| compound | symmetry | system | theory | result |
|---|---|---|---|---|
| Al4FeSm | P2_1/m, #11 | - | r²SCAN | modulus of elasticity in shear 58 GPa; modulus of elasticity in tension 143 GPa |
| YAl2N3 | Cmc21 | - | r²SCAN | mean atomic volume 12.4 Å3/atom |
| N11Si6Y3 | P4bm, #100 | - | r²SCAN | mean atomic volume 11.9 Å3/atom |
| Ba3AlSb3 | Cmce | (001) surface | r2SCAN+rVV10 | surface energy γ 0.40 J/m2 |
| Ba3Bi2O6 | I4/mmm, #139 | - | r2SCAN+rVV10 | modulus of elasticity in shear 33 GPa; modulus of elasticity in tension 88 GPa |
| Al2GeTe | I-42d | - | AMSET without the carriers' screening of phonons (r2SCAN's bands fitted to HSE06's, with spin-orbit coupling) | electron mobility at 900 K (AMSET) 49 cm2/V·s; AMSET power factor at 900 K and optimal electron doping 49.1 μW/(cm K²); n-type Seebeck coefficient S (10¹⁹ cm⁻³, 900 K, AMSET) -440 uV/K; maximum figure of merit zT under electron doping at 900 K using an assumed lattice thermal conductivity 1.57; electron mobility μe at 900 K along the second-highest-mobility axis (AMSET) 55 cm2/V·s; Fröhlich scattering rate for electrons in the pristine material at 900 K 69.5 per ps |
| ordered Mg0.5Cd0.5Se (1 1 2) | P-4m2, #115 | - | r2SCAN+rVV10 | IP 6.29 eV |
| As2O6Rb2Sn | P-3m1, #164 | - | r2SCAN+rVV10 | bulk elastic modulus 65 GPa |
| Nb3Pd | Cmmm, #65 | - | GGA-PBEsol | bulk elastic modulus 196 GPa |
| In4PtSr (1 1 2) | Cmcm, #63 | - | r2SCAN+rVV10 | work function 3.85 eV |
| ordered GaAs0.75P0.25 | P-43m, #215 | - | PBEsol, with HSE06's band energies | share of electron resistivity from LA and TA phonon scattering (nearest 5%) 10 %; electron transport lifetime τtr 340 fs; μn from full matrix elements, maximum over axes 7000 cm2/V·s; magnitude of the thermoelectric power α for electron doping of 10¹⁸ cm⁻³ within that model 150 uV/K; electron density-of-states effective mass (HSE06) 0.09 m_e; product of the electron mobility and the 3/2 power of the relative DOS effective mass 180 cm2/V·s |
| Co3Ni (20-21) | P6_3/mmc, #194 | - | r²SCAN | surface energy γ 2.57 J/m2 |
| GaGe2Sb | I-42d, #122 | - | HSE06 | calculated lowest direct bandgap 0.41 eV |
| MgCd3Se4 | I-42m | - | HSE06 | BTE-calculated κ_latt in the direction of easiest heat flow at 300 K (DFT-HSE06) 6.11 W m-1 K-1 |
| H2O5V2 (0 0 1) | C2/m, #12 | - | r2SCAN+rVV10 | surface energy γ 0.48 J/m2 |
| GaHf3N (0 1 0) | Cmcm, #63 | - | r²SCAN | surface energy γ 2.23 J/m2 |